Calculated properties

am-In2O3, O atom (bonded to 3 In; 3.48 Å from the defect) at interstitial H (charge -1; as a hydroxyl; nearest metals In at 2.7 Å, In at 2.7 Å, In at 2.8 Å, In at 3.0 Å and In at 3.1 Å); r2SCAN (remark: such values missed their lab check; a learned potential made the glass; it may ionize in a larger cell; metals trap two of the electrons, and in HSE06 such forms are almost never as stable as charge +1); nuclear quadrupole coupling constant C_Q of ¹⁷O: 4.60 MHz; EFG asymmetry parameter η: 0.35
am-Ga2O3, O atom (bonded to 3 Ga; 3.32 Å from the defect) at interstitial H (charge -1; as a hydroxyl; nearest metals Ga at 2.4 Å, Ga at 2.7 Å, Ga at 3.6 Å, Ga at 3.7 Å and Ga at 3.7 Å); r2SCAN (remark: such values missed their lab check; a learned potential made the glass; metals trap two of the electrons, and in HSE06 such forms are almost never as stable as charge +1); nuclear quadrupole coupling constant C_Q of ¹⁷O: 5.48 MHz; EFG asymmetry parameter η: 0.32
a-In–Ga–Zn–O with cation ratio In:Ga:Zn = 10:1:1, O atom (bonded to 4 In; 3.25 Å from the defect) at interstitial H (charge -1; as a hydroxyl; nearest metals In at 2.6 Å, In at 2.6 Å, In at 2.8 Å, In at 2.9 Å and In at 3.0 Å); r2SCAN (remark: such values missed their lab check; a learned potential made the glass; it may ionize in a larger cell; metals trap two of the electrons, and in HSE06 such forms are almost never as stable as charge +1; includes a lasting rearrangement of the glass); nuclear quadrupole coupling constant C_Q of ¹⁷O: -1.52 MHz; EFG asymmetry parameter η: 0.86
a-In–Ga–Zn–O with cation ratio In:Ga:Zn = 2:1:1, O atom (bonded to 2 In, 1 Ga and 1 Zn; 3.40 Å from the defect) at interstitial H (charge +1; as a hydroxyl; nearest metals In at 2.6 Å, In at 2.7 Å, In at 2.7 Å, Zn at 2.8 Å and Ga at 3.2 Å); LAK on r²SCAN geometries (remark: such values missed their lab check; a learned potential made the glass); nuclear quadrupole coupling constant C_Q of ¹⁷O: 1.90 MHz